Calculated properties

[PBEsol on r2SCAN+rVV10 geometries] perovskite CaTiO3 with 1 Pb for Ca in 8 formula units, stress-free, space group Pm, pseudocubic axes a ≤ b ≤ c (remark: not checked against measurements): average calcium Born charge along a = 2.46 e, mean calcium dynamical effective charge along the b axis = 2.47 e, site-averaged BEC of Ca along c = 2.53 e, average lead Born charge along a = 3.43 e, mean lead dynamical effective charge along the b axis = 3.82 e, site-averaged BEC of Pb along c = 3.09 e